Simulation summary

bare TiN(100), reaction [C4H10O3P]* + Mo(CO)6 → [C4H10O3P]Mo(CO)5* + CO at a full inhibitor layer of butylphosphonic acid (bound by BuPO3H2 → PC4H10O3* + ½ H2; 5.6 per nm²), less one molecule per cell,, 1.78 nm² cell, gas at 10 Pa
functional: transition-state theory on rev-vdW-DF2//r2SCAN+rVV10
remark: not checked against measurements; from a constrained structure, not a true saddle; its electronic state is in doubt; with estimated vibrations
Arrhenius activation energy of the reaction from the adsorbed state (250 °C): 4.05 eV
log10 of the rate constant of the reaction from the adsorbed state in s⁻¹ (250 °C): -28.4

amorphous HfO2 with 6.7 OH/nm², reaction [C6H4N3]* + Hf(NMe2)4 → NMe2* + [C6H4N3]Hf(NMe2)3* (Hf(NMe2)4 = tetrakis(dimethylamido)hafnium) at a full inhibitor layer of benzotriazole (bound by benzotriazole + OH* → C6H4N3* + H2O; 4.2 per nm²), 1.19 nm² supercell, gas pressure 10 Pa
functional: transition-state theory on HSE06-D3(BJ)//r2SCAN+rVV10
remark: not checked against measurements; from a constrained structure, not a true saddle; one patch of a glass that a learned potential made; with estimated vibrations
log10 of the rate constant of the reaction from the adsorbed state in s⁻¹ (250 °C): -18.1

amorphous Al2O3 with 7.2 OH per nm², reaction O-H* + ZnEt2 → O-ZnEt* + C2H6 (ZnEt2 = diethylzinc) at a full inhibitor layer of aniline (bound by aniline + OH* → C6H6N* + H2O; 4.5 per nm²), 1.11 nm² cell, gas at 10 Pa
functional: transition-state theory on HSE06-D3(BJ)//r2SCAN+rVV10
remark: not checked against measurements; one patch of a glass that a learned potential made; the slab has a lower form; with estimated vibrations
log10 of the net rate per site in s⁻¹, ignoring competing reactions (150 °C): -18.9
log10 of the net rate per site in s⁻¹, ignoring competing reactions (250 °C): -15.5
log10 of the net rate per site in s⁻¹, ignoring competing reactions (350 °C): -13.2

hydroxylated rutile SnO2(110) (4.7 terminal and 4.7 bridging OH per nm²), tetrakis(dimethylamido)hafnium adsorbed on a full inhibitor layer of (dimethylamino)trimethylsilane (bound by SiMe3(NMe2) + H* → SiC3H9* + C2H7N; 2.3 per nm²), supercell area of 1.29 nm²
functional: optB88-vdW//r2SCAN+rVV10
remark: not checked against measurements; sensitive to the slab's thickness
molecular adsorption energy (negative if bound): -0.84 eV

clean (110) surface of tungsten, reaction HfCpCl3 → C5H4Cl3Hf* + H* (by C-H scission; HfCpCl3 = trichloro(cyclopentadienyl)hafnium) at a full inhibitor layer of butanethiol (bound by BuSH → C4H9S* + ½ H2; 6.1 per nm²), less one molecule per cell,, supercell area of 1.48 nm²
functional: r2SCAN+rVV10
remark: the inhibitors move aside, over an unknown barrier; the reference layer relaxed to a lower form
reacting C-H distance at the transition state: 1.44 Å
reacting H-W distance at the transition state: 2.78 Å
reacting C-W distance at the transition state: 2.27 Å

clean (0001) surface of ruthenium, tris(dimethylamino)silane adsorbed on a full inhibitor layer of butanethiol (bound by BuSH → C4H9S* + ½ H2; 5.7 per nm²), 1.57 nm² supercell, gas pressure 10 Pa
functional: transition-state theory on rev-vdW-DF2//r2SCAN+rVV10
remark: not checked against measurements; with estimated vibrations
log10 of the equilibrium fractional coverage by the intact molecule, ignoring reactions (250 °C): -10.8

clean (110) surface of copper, reaction Ru(EtCp)2 → C14H17Ru* + H* (by C-H scission; Ru(EtCp)2 = bis(ethylcyclopentadienyl)ruthenium) at a full inhibitor layer of (dimethylamino)trimethylsilane (bound by SiMe3(NMe2) → SiC5H14N* + ½ H2; 1.9 per nm²), less one molecule per cell,, supercell area of 1.08 nm²
functional: r2SCAN+rVV10
Bader charge of the reacting Cu atom at the transition state: 0.21 e
Bader charge of the reacting C atom at the transition state: -0.30 e
Bader charge of the reacting H atom at the transition state: -0.05 e

bare Co(0001), reaction C2H5O* + H2O → EtOH + OH* at a full inhibitor layer of ethanol (bound by EtOH → C2H5O* + ½ H2; 5.4 per nm²), 1.47 nm² cell, gas at 10 Pa
functional: transition-state theory on optB88-vdW//r2SCAN+rVV10
remark: r2SCAN+rVV10 missed its lab check on layers' densities and losses; includes a rearrangement of the surface; the top comes before the co-reactant splits
Arrhenius activation energy of the reaction from the adsorbed state (250 °C): 0.14 eV
log10 of the rate constant of the reaction from the adsorbed state in s⁻¹ (250 °C): 11.4

bare Mo(110), reaction Hf(MeCp)2Me2 → HfC12H13* + H* + CH3* + CH3* (in which further bonds part too; Hf(MeCp)2Me2 = dimethylbis(methylcyclopentadienyl)hafnium), 1.12 nm² cell, gas at 10 Pa
functional: transition-state theory on r2SCAN+rVV10
remark: this method missed its lab check on sticking probabilities; a higher saddle may lie on the way; crowded by its periodic images; other bonds change too; the adsorbed molecule has a nearly broken bond
log10 of the net rate per site in s⁻¹, ignoring competing reactions (150 °C): 4.1
log10 of the net rate per site in s⁻¹, ignoring competing reactions (250 °C): 4.1
log10 of the net rate per site in s⁻¹, ignoring competing reactions (350 °C): 4.0
log10 of the net rate per site in s⁻¹, ignoring competing reactions (450 °C): 4.0

amorphous SiO2 with 4.1 OH/nm², reaction O-[C3H9Si]* + Co(iPr-amd)2 → O-Co(iPr-amd)* + [C3H9Si]iPr-amd (Co(iPr-amd)2 = bis(N,N'-diisopropylacetamidinato)cobalt) at a full inhibitor layer of (dimethylamino)trimethylsilane (bound by SiMe3(NMe2) + H* → SiC3H9* + C2H7N; 2.8 per nm²), supercell area of 1.45 nm²
functional: rev-vdW-DF2//r2SCAN+rVV10
remark: not checked against measurements; one patch of a glass that a learned potential made; the slab has a lower form
reaction energy (from the separated reactants to the adsorbed products): 1.94 eV

clean (111) surface of iridium, reaction HfCp(NMe2)3 → C11H22HfN3* + H* (by C-H scission; HfCp(NMe2)3 = (cyclopentadienyl)tris(dimethylamido)hafnium), supercell area of 1.02 nm²
functional: rev-vdW-DF2//r2SCAN+rVV10
remark: r2SCAN+rVV10 missed its lab check on barriers; crowded by its periodic images
transition-state energy (relative to the separated reactants): -2.16 eV

amorphous Si2N2O (1.7 NH2/nm², 3.4 OH/nm², 3.4 NH/nm²), reaction N-H* + Ru(EtCp)2 → N-Ru(EtCp)* + EtCpH (Ru(EtCp)2 = bis(ethylcyclopentadienyl)ruthenium) at a full inhibitor layer of (dimethylamino)trimethylsilane (bound by SiMe3(NMe2) + H* → SiC3H9* + C2H7N; 2.5 per nm²), less one molecule per cell,, 1.18 nm² supercell, gas pressure 10 Pa
functional: transition-state theory on ωB97M-V//r2SCAN+rVV10
remark: not checked against measurements; its edge-sharing tetrahedra may be unusually reactive; one patch of a glass that a learned potential made; the slab has a lower form; with estimated vibrations
log10 of the net rate per site in s⁻¹, ignoring competing reactions (150 °C): -29.5
log10 of the net rate per site in s⁻¹, ignoring competing reactions (250 °C): -24.2
log10 of the net rate per site in s⁻¹, ignoring competing reactions (350 °C): -20.5

native oxide of Co metal (wurtzite CoO(0001) model, 5.7 bridging OH groups per nm²), reaction C4H9S* + H2O → BuSH + OH* at a full inhibitor layer of butanethiol (bound by BuSH + OH* → C4H9S* + H2O; 5.7 per nm²), 1.40 nm² supercell, gas pressure 10 Pa
functional: transition-state theory on rev-vdW-DF2//r2SCAN+rVV10
remark: r2SCAN+rVV10 missed its lab check on layers' densities and losses; may be too slow, as its settled product isn't used; this method nearly closes the oxide's gap
log10 of the reverse rate constant in s⁻¹ (250 °C): 11.5
Arrhenius activation energy of desorption of the gaseous product (250 °C): 0.99 eV
log10 of the rate constant of desorption of the gaseous product in s⁻¹ (250 °C): 9.2
log10 of the reaction probability per collision (250 °C): -9.8

bare C54-phase TiSi2(001), tetrakis(dimethylamido)hafnium adsorbed on a full inhibitor layer of acetic acid (bound by AcOH → C2H3O2* + H*; 3.2 per nm²), less one molecule per cell,, 1.57 nm² supercell, gas pressure 10 Pa
functional: transition-state theory on rev-vdW-DF2//r2SCAN+rVV10
remark: not checked against measurements; the slab has a lower form; with estimated vibrations
log10 of the equilibrium fractional coverage by the intact molecule, ignoring reactions (250 °C): -1.6

clean (110) surface of tantalum, reaction [C6H5N]H* + HfCl4 → [C6H5N]HfCl3* + HCl at a full inhibitor layer of aniline (bound by aniline → C6H6N* + ½ H2; 2.4 per nm²), 1.23 nm² supercell, gas pressure 10 Pa
functional: transition-state theory on rev-vdW-DF2//r2SCAN+rVV10
remark: not checked against measurements; with estimated vibrations
log10 of the net rate per site in s⁻¹, ignoring competing reactions (150 °C): -7.1
log10 of the net rate per site in s⁻¹, ignoring competing reactions (250 °C): -5.9
log10 of the net rate per site in s⁻¹, ignoring competing reactions (350 °C): -5.1

Si0.5Ge0.5(100)-(2×1) slab with one H adsorbed on each atom of the surface dimers, reaction MoO2Cl2 → MoO2Cl2* (in which the surface's Ge-Si bond parts), 1.22 nm² supercell, gas pressure 10 Pa
functional: transition-state theory on rev-vdW-DF2//r2SCAN+rVV10
remark: this method missed its lab check on sticking probabilities; a spin crossing wasn't calculated; a structure isn't fully relaxed; one random arrangement of the alloy; the product can fall back, so it assumes a further step that takes 1 s; with estimated vibrations
log10 of the net rate per site in s⁻¹, ignoring competing reactions (150 °C): -6.9
log10 of the net rate per site in s⁻¹, ignoring competing reactions (250 °C): -5.7
log10 of the net rate per site in s⁻¹, ignoring competing reactions (350 °C): -6.0
log10 of the net rate per site in s⁻¹, ignoring competing reactions (450 °C): -6.9